First-principles data

Crystal & Symmetry & Case & Method & Remark & Result & expt. \\
\hline
Hf2Pt2GaBi & I-42d & - & r2SCAN+D3(BJ)-ATM & - & calculated E_g 0.96 eV & - \\
Co2Pt2Cu5 & Imm2 & - & MACE-MPA-0 (machine-learned potential) & - & bulk elastic modulus 161 GPa & - \\
ordered NpOI0.5Br0.5 & Imma & - & rev-vdW-DF2 & doubtful & DOS within ~0.4 eV of E_F 1.807 states/eV per atom; degree of spin polarisation around E_F 99.91 % & - \\
Si4CSn3 & Cm & - & PBEsol & doubtful & DOS within ~0.4 eV of E_F 0.308 states/eV per atom & - \\
V4Cr5 & I4/mmm & (110) surface, 6.1 Å film & HSE06 & - & DOS within ~0.2 eV of E_F 0.777 states/eV per atom & - \\
Nb4AlC3 MAX phase & - & Cd substitutional on Al, 25% Cd & PBEsol & - & DOS within ~0.4 eV of E_F 0.306 states/eV per atom & - \\
FeRh2Co & I-4m2 & (100) face, 5.5 Å film & HSE06 & doubtful: it includes the strain energy of another functional's geometry & surface energy γ 2.02 J m-2 & - \\
La7Ir3 & P63mc & neutral La vacancy (site 1 of 3), 40-atom cell & PBEsol & - & DOS within ~0.4 eV of E_F 1.048 states/eV per atom & - \\
Pd5CuAs & P4/mmm & Al substituting for As, 1 in 4 & HSE06 & - & substitutional energy -0.45 eV & - \\
BaNb2O6 (barium metaniobate) & Pbam & (100) face, 6.1 Å film & HSE06 & - & surface energy γ 0.74 J m-2 & - \\
ordered Ga0.5Al0.5P0.125As0.875 & R3 & - & r2SCAN & - & unit cell dimension a 9.800 Å; lattice parameter c 12.01 Å & - \\
Zr3Ir2RhIn3 & P-62m & - & r2SCAN+SOC & - & calculated E_g 0.00 eV & - \\
RaAgSF & P4/nmm & - & optB88-vdW & - & calculated widest band gap in the vicinity of the Fermi level 1.209 eV; calculated ε(lowest unoccupied) − ε(highest occupied) 1.209 eV & - \\
2H-YCuO2 & - & - & DD-r2SCANH & - & calculated widest band gap in the vicinity of the Fermi level 4.524 eV; calculated ε(lowest unoccupied) − ε(highest occupied) 4.524 eV & YCuO2 (phase not stated): optical gap 3.5 eV \\
Cu3Sn & Pm-3m & - & r2SCAN & - & heat of formation 0.07 eV per atom & Cu3Sn (orthorhombic Cu3Ti type, Pmmn): formation enthalpy -32.8 kJ/mol \\
Na2GeS3 & P21/c & - & r2SCAN & - & calculated widest band gap in the vicinity of the Fermi level 3.050 eV; calculated ε(lowest unoccupied) − ε(highest occupied) 3.050 eV & - \\
CrZrTaC3 & Imm2 & (010) face, 4.5 Å film & HSEsol & - & workfunction 3.63 eV & - \\
ordered Ga0.4Al0.6P0.5Sb0.5 & P1 & neutral missing Sb atom (site 3 of 5), 40-atom cell, from the pure elements & PBEsol & - & formation energy 2.87 eV & - \\
TaAs (tantalum arsenide) & P63/mmc & - & r2SCAN+SOC & - & DOS within ~0.2 eV of E_F 0.236 states/eV per atom; ⟨v_F⟩ 3.240 10⁵ m/s & - \\
Ca2PtP & Amm2 & (010) face, 4.3 Å film & LDA & - & calculated E_g 0.00 eV & - \\
RbAuSeS2 & C2/c & - & PET-MAD-S 1.6+D3(BJ) (machine-learned potential) & - & volume 27.5 Å³/atom & - \\
Sr2Pt4NiGe3 & P-4m2 & neutral Ni antisite on the Pt site (site 3 of 3), 30-atom cell & PBEsol & - & DOS within ~0.4 eV of E_F 0.708 states/eV per atom & - \\
PtCu6 & R-3m & - & optB88-vdW & - & DOS within ~0.2 eV of E_F 0.300 states/eV per atom & - \\
Sn2Si5Ge7 & P1 & neutral missing Ge atom (site 7 of 7), 28-atom cell, from the pure elements & r2SCAN+rVV10 & - & formation energy 2.31 eV & - \\
GaN (gallium nitride) & P42/mnm & neutral missing Ga atom, 32-atom cell, Ga-rich & HSE06 & doubtful: it includes the strain energy of another functional's geometry & formation energy 7.76 eV & - \\
LaIrNi2 & R3m & (11-20) face, 6.3 Å film & HISS+SOC & doubtful: it includes the strain energy of another functional's geometry & surface energy γ 1.69 J m-2 & - \\
ordered Mg0.125Cd0.125Zn0.75O & P3m1 & neutral Mg antisite on the Zn site (site 1 of 2), 32-atom cell, from the pure elements & r2SCAN & - & formation energy -2.46 eV & - \\
Sr2PtI & P21/m & - & PBEsol & - & min. optical phonon freq. at Γ (imag. as negative) 47.53 cm^-1 & - \\
Sr3V2O5H2 & Immm & - & r2SCAN & not the ground state & unit cell dimension a 3.656 Å; lattice parameter b 3.884 Å; lattice parameter c 20.80 Å & - \\
FeSi2 & Cmce & Hf substituting for Fe (site 2 of 2), 1 in 16 & PBEsol & - & substitutional energy 3.35 eV & - \\
AgCdGaTe3 & Cm & - & HSE06 & - & heat of formation -0.45 eV per atom & - \\
YZr2N3 & I4/mmm & C substitutional on N (next to 1 Y and 5 Zr), 1 in 15 & r2SCAN & - & DOS within ~0.4 eV of E_F 0.238 states/eV per atom & - \\